First-principles data

We ran ωB97M-V/SMD//B3LYP-D4 on the aqueous cleavage of the Si-O bond of Si(OSiH3)3-OH (a cluster model of SiO2) by HF with HCl (3 further explicit waters, etchant at 1 mol/L, its parts already together, associative path) (remark: this method missed its lab check) and found that its electronic energy of the reactant complex relative to the separated reactants is -48.2 kJ/mol, its electronic energy of the first transition state relative to the separated reactants (Si-F forms and H transfer) is -20.4 kJ/mol, its electronic energy of the first intermediate relative to the separated reactants (adduct) is -31.4 kJ/mol, its electronic energy of the second transition state relative to the separated reactants (H transfer) is -35.9 kJ/mol, its electronic energy of the second intermediate relative to the separated reactants (adduct) is -42.3 kJ/mol and its electronic energy of the third transition state relative to the separated reactants (H transfer) is -25.8 kJ/mol.